crystal	system	theory	remark	Fermi contact hyperfine parameter a of ¹¹⁵In [MHz]	anisotropic ¹¹⁵In hyperfine interaction constant b (A∥ = a + 2b) [MHz]
bixbyite In2O3	pair made of a N-on-O substitution and a Zn-on-In substitution, charge +3, spin 1/2, on the In site with 6 O at a mean 2.19 Å, about C1 symmetry, nucleus: In with 5 O at 2.07 to 2.17 Å, 3.69 Å from the atom with the most spin	r2SCAN on HSE06 geometries	the isotropic part lacks core polarization	-6.18	0.43
zincblende InP	pair made of a C-on-P substitution and a Cd-on-In substitution, charge -1, spin 1/2, about C3v symmetry, nucleus: In with 4 P at 2.56 to 2.57 Å, 6.24 Å from the atom with the most spin, mean of 3 alike	r2SCAN on HSE06 geometries	rough, as it's sensitive to the k-mesh; the isotropic part lacks core polarization; in a test radical the isotropic part was over 25% off the all-electron value	3.31	2.72